{"formula": "In₂S₂Se", "sg": "No. 109", "xc": "r2SCAN and r2SCAN+rVV10", "remark": "signs depend on the cell's orientation", "electronic contribution to the Pockels coefficient r33 [pm/V]": -1.82, "electronic contribution to the Pockels coefficient r51 [pm/V]": 0.27, "electronic contribution to the Pockels coefficient r13 [pm/V]": 0.26}